1. CsRbHCl (R3m, rhombohedral): SevenNet-l3i5 (machine-learned potential) (remark: without LO-TO splitting) highest Γ-point phonon frequency 564 cm⁻¹
2. RhPd4Zn5 (P4/mmm), Cd substituting for Zn (site 1 of 3), 1 in 20: PBEsol substitutional energy 0.61 eV